crystal, system, theory, remark, result
"near-interface regular Zn–O bond, a-HfO₂ on a-InGa₃Zn₂O₈", "0.2 Å into the amorphous InGa3Zn2O8 from interface 2, total charge 0, reaction: Zn-O + H2 → Zn-H + H-O", r2SCAN+rVV10, one path at one site in one model; not checked against measurements, "EIS − E(site⁰) − E(H₂, gas) 1.28 eV; saddle-point energy relative to the neutral site and H₂ at infinite separation 1.40 eV; EFS − E(site⁰) − E(H₂, gas) 0.67 eV"
O vacancy in the near-interface region of amorphous Al₂O₃ on (001)-oriented bixbyite In₂O₃, "1.1 Å into the amorphous Al2O3 from interface 2, total charge 0, reaction: the O vacancy + H2 → 2 H on its cations", r2SCAN meta-GGA, one path at one site in one model; an end point may not be fully relaxed; may include a change elsewhere in the stack; not checked against measurements, "EIS − E(site⁰) − E(H₂, gas) 0.67 eV; EFS − E(site⁰) − E(H₂, gas) -0.59 eV"
O vacancy close to the GaN(0001)/Al₂O₃ interface, "4.8 Å into the amorphous Al2O3 from interface 1, the Ga face, (0001), of GaN against Al2O3, total charge 0, reaction: the O vacancy + H2 → 2 H on its cations", RPBE, one path at one site in one model; not checked against measurements, "EIS − E(site⁰) − E(H₂, gas) 1.49 eV; saddle-point energy relative to the neutral site and H₂ at infinite separation 2.57 eV; EFS − E(site⁰) − E(H₂, gas) 0.65 eV"
an O vacancy near the interface of SiO2 on 4H-SiC(11-20), "0.0 Å into the amorphous SiO2 from interface 1, total charge 0, reaction: Si-Si + H2 → Si-H + H-Si", HSE06 hybrid DFT, one path at one site in one model; may include a change elsewhere in the stack; the reactants have a lower arrangement; not checked against measurements, "EIS − E(site⁰) − E(H₂, gas) 0.43 eV"